At the GGA-PBE level, HfGeSi4N8 [I-4] (remark: doubtful: the cell and its end members may not have kept one structure) shows an energy of mixing from GeSi2N4 and HfSi2N4 in the I-42d structure of 61.27 meV/atom.